Calculated properties

optB88-vdW//rev-vdW-DF2 gives loss of one Cl atom from adsorbed AlCl3 to the surface, forming AlCl2* and Cl*, on Al-terminated NiAl(100) (remark: the same calculation in rev-vdW-DF2 missed its lab check) an activation barrier from the adsorbed reactant of 0.26 eV and an energy of the transition state relative to the gas-phase reactant of -2.55 eV.

DD-r2SCAN gives the complex formed by O incorporated on the N sublattice and a vacant N site in β-trisilicon tetranitride [P63/m] (on the N site with 3 Si neighbours at a mean 1.73 Å and the N site with 3 Si neighbours at a mean 1.74 Å, net spin 0 μB at charge +2 and 1 μB at charge +1, in a metastable form at charge +2) (remark: one charge is never the lowest (negative U); the pair isn't bound at some charges; such values missed their lab check) a relaxation energy (charge +2, from the geometry of charge +1) of 1.50 eV, a Huang Rhys factor (charge +2, from the geometry of charge +1) of 36, an effective phonon energy (charge +2, along the +2/+1 configuration coordinate) of 38 meV, a relaxation energy (charge +1, from the geometry of charge +2) of 1.87 eV, a Huang Rhys factor (charge +1, from the geometry of charge +2) of 40 and an effective phonon energy (charge +1, along the +2/+1 configuration coordinate) of 43 meV.

DFT-HSE06 gives C on Si's site near the interface of SiO2 on 4H-SiC(1-100) (0.3 Å into the 4H-SiC from interface 2, at a site bonded to 3 C + 1 O) (remark: one site in one model; one charge is only metastable; this method missed its lab check; includes rebonding) a mass-weighted displacement ΔQ between the charge states (0/-2) of 7.8 amu^½ Å.

DFT-HSE06 predicts that the complex formed by Mg incorporated on the Al sublattice and Mg incorporated on the Al sublattice in corundum (aluminum(III) oxide) (charge -1, spin 1/2, about C1 symmetry, nucleus: O with 3 Al at 1.84 to 1.92 Å and 1 Mg at 2.13 Å, 2.55 Å from the atom with the most spin) has a net p spin on the atom (in its PAW sphere) of 0.044 electrons.

rev-vdW-DF2//r2SCAN+rVV10 gives the etch step (*Si)2(*SiF)CF + F(g) → (*Si)(*SiF)CF2 + *Si• (F• breaking the C-Si back bond, from the C side; C in place of the reacting Si atom) on Si(100)-(2×1) surface with every surface dimer terminated by one F per atom (1.18 nm² cell) (remark: not checked against measurements) a reaction energy (from the separated reactants to the product) of -2.28 eV.

CCSD(T)//ωB97X-D3(BJ) gives the gas-phase dissociation AsMe2(NEtMe) → AsMe2 + NEtMe (remark: not checked against measurements) a bond dissociation energy at 0 K of 2.48 eV.

DFT-HSE06 gives the complex formed by Y incorporated on the Zr sublattice and an interstitial H atom in monoclinic zirconium(IV) oxide [P21/c] (charge -1, spin 1/2, about C1 symmetry, nucleus: H with 1 O at 0.98 Å and 1 Zr at 2.35 Å, part of the defect, 2.35 Å from the atom with the most spin) (remark: this charge is never the stable one) an isotropic ¹H hyperfine coupling a of 7.60 MHz, an axial ¹H hyperfine coupling b (A∥ = a + 2b) of 2.45 MHz, a net spin on the atom (in its Voronoi cell) of 0.011 electrons and a net s spin on the atom (in its PAW sphere) of 0.002 electrons.

HSE06-D3//r2SCAN+rVV10 gives OH adsorbed on amorphous Ta2O5 with 4.7 OH per nm² (coverage 0.79 per nm², intact) (remark: not checked against measurements; one small patch, and a learned potential made the glass; the surface is metastable, as it has a lower form; at best metastable, as a reacted form is lower in r2SCAN+rVV10) an adsorption energy (negative if bound) of -1.00 eV.